Simulation summary

crystal	case	method	relative energy vs. the P3m1 polymorph [meV atom⁻¹]
wurtzite SiC	starting from the wurtzite structure	GFN1-xTB (tight binding)	21.96